Simulation summary

| compound | symmetry | system | functional | ¹⁴N quadrupole coupling constant e²qQ/h [MHz] | spin density integrated over the atom's Voronoi cell [electrons] |
|---|---|---|---|---|---|
| h-BN | P63/mmc | Si on B's site next to a vacancy of B, at the measured lattice, charge -3, spin 1/2, about C1 symmetry, nucleus: N with 2 B at 1.43 Å and 1 Si at 1.80 Å, 1.8 Å from the atom with the most spin | r²SCAN on HSE06 geometries | -0.70 | 0.049 |
| wurtzite aluminium nitride | - | V_Al–Y_Al, charge -1, spin 1, about Cs symmetry, nucleus: N with 3 Al at 1.86 to 1.88 Å, with the most spin, mean of 2 alike | r²SCAN on HSE06 geometries | 4.74 | 0.728 |
| wurtzite GaN | P63mc | Ge on Ga's site next to Li on Ga's site, charge +1, spin 1, about C1 symmetry, nucleus: N with 3 Ga at 1.95 to 1.96 Å and 1 Li at 2.22 Å, 3.54 Å from the atom with the most spin | r²SCAN on HSE06 geometries | 3.31 | 0.650 |